Simulation summary

* InCp adsorbed on bare wurtzite ZnO(10-10), adsorbed as the whole molecule, 0.75 per square nanometre: r2SCAN+rVV10 (remark: partly dissociated, with a bond stretched by over 18%) deformation energy of the adsorbate 1.39 eV